Computed values

At the DD-r2SCANH with spin-orbit coupling level, antiperovskite Ag3SBr shows a lowest direct band-to-band transition energy minus band gap in DD-r2SCANH of 0.79 eV.
At the DD-r2SCANH level, B3O4F [Pna21] shows a lowest direct band-to-band transition energy minus band gap in DD-r2SCANH of 0.00 eV.
At the DD-r2SCANH level, BeCN2 [I-4m2] shows a lowest direct band-to-band transition energy minus band gap in DD-r2SCANH of 0.49 eV.
At the DD-r2SCANH level, KB5O7(OH)2 [P21/c] shows a lowest direct band-to-band transition energy minus band gap in DD-r2SCANH of 0.03 eV.
At the DD-r2SCANH with spin-orbit coupling level, Ag3Au5S4 [P-1] shows a lowest direct band-to-band transition energy minus band gap in DD-r2SCANH of 0.28 eV.
According to DD-r2SCANH with spin-orbit coupling, B4SeS3 [R-3m] has a lowest direct band-to-band transition energy minus band gap in DD-r2SCANH of 0.10 eV.
At the DD-r2SCANH with spin-orbit coupling level, Bi3O4Br [P4/mmm] shows a lowest direct band-to-band transition energy minus band gap in DD-r2SCANH of 0.61 eV.
According to DD-r2SCANH, KLi2F3 [Cmc21] has a lowest direct band-to-band transition energy minus band gap in DD-r2SCANH of 0.06 eV.
According to DD-r2SCANH with spin-orbit coupling, SrPa2O6 [Immm] has a lowest direct band-to-band transition energy minus band gap in DD-r2SCANH of 0.06 eV.
At the DD-r2SCANH level, NaLiSiO3 [Cc] shows a lowest direct band-to-band transition energy minus band gap in DD-r2SCANH of 0.23 eV.
According to DD-r2SCANH with spin-orbit coupling, RbBi2IF6 [C2] has a lowest direct band-to-band transition energy minus band gap in DD-r2SCANH of 0.52 eV.
According to DD-r2SCANH with spin-orbit coupling, Na2BiO3 [C2] has a lowest direct band-to-band transition energy minus band gap in DD-r2SCANH of 0.27 eV.
At the DD-r2SCANH with spin-orbit coupling level, NaLi2GaP2 [Pmc21] shows a lowest direct band-to-band transition energy minus band gap in DD-r2SCANH of 0.00 eV.
According to DD-r2SCANH with spin-orbit coupling, NaAgC2 [P4/mmm] has a lowest direct band-to-band transition energy minus band gap in DD-r2SCANH of 0.73 eV.
According to DD-r2SCANH with spin-orbit coupling, CuHgPS4 [Pna21] has a lowest direct band-to-band transition energy minus band gap in DD-r2SCANH of 0.04 eV.
At the DD-r2SCANH with spin-orbit coupling level, K2CuP [Cmcm] shows a lowest direct band-to-band transition energy minus band gap in DD-r2SCANH of 0.11 eV.
At the DD-r2SCANH with spin-orbit coupling level, PbSnO2 [P4/nmm] shows a lowest direct band-to-band transition energy minus band gap in DD-r2SCANH of 1.19 eV.
According to DD-r2SCANH with spin-orbit coupling, Rb2SnO2F2 [I4/mmm] has a lowest direct band-to-band transition energy minus band gap in DD-r2SCANH of 1.00 eV.
According to DD-r2SCANH with spin-orbit coupling, TlHgF3 [Pnma] has a lowest direct band-to-band transition energy minus band gap in DD-r2SCANH of 0.00 eV.
According to DD-r2SCANH with spin-orbit coupling, Bi3O4F [P2/c] has a lowest direct band-to-band transition energy minus band gap in DD-r2SCANH of 0.25 eV.
At the DD-r2SCANH with spin-orbit coupling level, wurtzite InP [P63mc] shows a lowest direct band-to-band transition energy minus band gap in DD-r2SCANH of 0.00 eV.
According to DD-r2SCANH, Be3(BO3)F3 [Cmc21] has a lowest direct band-to-band transition energy minus band gap in DD-r2SCANH of 0.00 eV.
According to DD-r2SCANH with spin-orbit coupling, La2BrCl2 [C2/m] has a lowest direct band-to-band transition energy minus band gap in DD-r2SCANH of 0.07 eV.
According to DD-r2SCANH with spin-orbit coupling, Ba12Cl5F19 [P-62m] has a lowest direct band-to-band transition energy minus band gap in DD-r2SCANH of 0.00 eV.
According to DD-r2SCANH with spin-orbit coupling, Cs2GeIF5 [P-6] has a lowest direct band-to-band transition energy minus band gap in DD-r2SCANH of 0.00 eV.
According to DD-r2SCANH with spin-orbit coupling, Ga2Al4O9 [P-3c1] has a lowest direct band-to-band transition energy minus band gap in DD-r2SCANH of 0.04 eV.
According to DD-r2SCANH, NaLi2AlF6 [Pna21] has a lowest direct band-to-band transition energy minus band gap in DD-r2SCANH of 0.00 eV.
According to DD-r2SCANH, LiMg3(PO4)(P2O7) [Pnma] has a lowest direct band-to-band transition energy minus band gap in DD-r2SCANH of 0.00 eV.
According to DD-r2SCANH with spin-orbit coupling, Ba2CdO2S [R3m] has a lowest direct band-to-band transition energy minus band gap in DD-r2SCANH of 0.07 eV.
According to DD-r2SCANH with spin-orbit coupling, CsKCdO2 [Pnma] has a lowest direct band-to-band transition energy minus band gap in DD-r2SCANH of 0.06 eV.
At the DD-r2SCANH with spin-orbit coupling level, Cs2PbF6 [P-3m1] shows a lowest direct band-to-band transition energy minus band gap in DD-r2SCANH of 0.00 eV.
At the DD-r2SCANH with spin-orbit coupling level, SrGaBO4 [Cc] shows a lowest direct band-to-band transition energy minus band gap in DD-r2SCANH of 0.00 eV.